- gaseous Sn(NH2)2, name: diamidotin: B2GP-PLYP-D3(BJ)//ωB97X-D3(BJ) (remark: not checked against measurements) adiabatic IP 8.45 eV, adiabatic electron affinity EA_ad 0.04 eV, vertical electron detachment energy of the anion 0.51 eV
- gaseous GeO(OH), name: hydroxooxogermanium: ωB97M-V//ωB97X-D3(BJ) (remark: not checked against measurements) adiabatic IP 9.41 eV, electron affinity at the fixed neutral geometry 2.75 eV, adiabatic electron affinity EA_ad 2.97 eV, vertical electron detachment energy of the anion 3.11 eV